## rhombohedral rhodium nickel silicide (RhNiSi4) (R-3m, no. 166)
HSE06 results
C33: 278.6 GPa
C44: 50.15 GPa
VRH Poisson's ratio: 0.370
speed of sound (longitudinal, polycrystalline): 6.633 km/s
transverse wave speed c_T in a polycrystalline solid: 3.013 km/s
θ_D^el: 421.0 K

## tetragonal W4Cr intermetallic (I4/m, no. 87)
PBEsol results
C33: 530.5 GPa
C44: 132.3 GPa
VRH Poisson's ratio: 0.301
speed of sound (longitudinal, polycrystalline): 5.336 km/s
transverse wave speed c_T in a polycrystalline solid: 2.845 km/s
θ_D^el: 384.8 K

## tetragonal Mg3CdCu2 intermetallic (P4/mmm, no. 123)
PBEsol results
C33: 73.52 GPa
C44: 58.64 GPa
direction-averaged Drude plasma frequency: 8.217 eV
Drude plasma frequency for light polarized in the basal plane: 8.203 eV
c-axis Drude plasma frequency: 8.245 eV
direction-averaged ρλ: 9.111 10⁻¹⁶ Ω m²

## tetragonal ZrTiIr6 intermetallic (P4/mmm, no. 123)
PBEsol results
C33: 456.7 GPa
C44: 233.8 GPa
VRH Poisson's ratio: 0.268
speed of sound (longitudinal, polycrystalline): 5.415 km/s
transverse wave speed c_T in a polycrystalline solid: 3.048 km/s
θ_D^el: 412.5 K

## CrAlH6 (R-3)
HSE12s results
C33: 101.0 GPa
C44: 51.23 GPa
largest local spin magnetic moment μ_spin: 2.460 μB
VRH Poisson's ratio: 0.025
speed of sound (longitudinal, polycrystalline): 6.110 km/s
transverse wave speed c_T in a polycrystalline solid: 4.265 km/s

## tetragonal Li3PO4 (I-42m, no. 121)
GAM results
C33: 102.9 GPa
C44: 62.26 GPa
VRH Poisson's ratio: 0.241
speed of sound (longitudinal, polycrystalline): 7.330 km/s
transverse wave speed c_T in a polycrystalline solid: 4.282 km/s
θ_D^el: 655.6 K

## Rb6OTe2 (P-3m1)
PBEsol+D4 results
C33: 28.33 GPa
C44: 9.25 GPa
VRH Poisson's ratio: 0.249
speed of sound (longitudinal, polycrystalline): 2.718 km/s
transverse wave speed c_T in a polycrystalline solid: 1.571 km/s
θ_D^el: 158.4 K

## rhombohedral Ba2Cd3Ag intermetallic (R-3m, no. 166)
PBEsol results
C33: 53.60 GPa
C44: 17.06 GPa
direction-averaged Drude plasma frequency: 4.037 eV
Drude plasma frequency for light polarized in the basal plane: 4.122 eV
c-axis Drude plasma frequency: 3.863 eV
direction-averaged ρλ: 13.13 10⁻¹⁶ Ω m²

## hexagonal Hf2Al intermetallic (P6_3/mmc, no. 194)
PBEsol results
C33: 225.8 GPa
C44: 66.48 GPa
direction-averaged Drude plasma frequency: 4.006 eV
Drude plasma frequency for light polarized in the basal plane: 3.805 eV
c-axis Drude plasma frequency: 4.379 eV
direction-averaged ρλ: 11.99 10⁻¹⁶ Ω m²

## WC-type MoN
PBEsol results
C33: 782.0 GPa
C44: 131.0 GPa
VRH Poisson's ratio: 0.290
speed of sound (longitudinal, polycrystalline): 8.240 km/s
transverse wave speed c_T in a polycrystalline solid: 4.479 km/s
θ_D^el: 692.4 K

## trigonal IrPtCu2Al4 intermetallic (P3m1, no. 156)
PBEsol results
C33: 272.8 GPa
C44: 54.67 GPa
VRH Poisson's ratio: 0.364
speed of sound (longitudinal, polycrystalline): 5.026 km/s
transverse wave speed c_T in a polycrystalline solid: 2.323 km/s
θ_D^el: 319.7 K

## hexagonal Hf4AlPC2 (P-6m2, no. 187)
PBEsol results
C33: 289.1 GPa
C44: 129.5 GPa
VRH Poisson's ratio: 0.215
speed of sound (longitudinal, polycrystalline): 5.405 km/s
transverse wave speed c_T in a polycrystalline solid: 3.257 km/s
θ_D^el: 429.6 K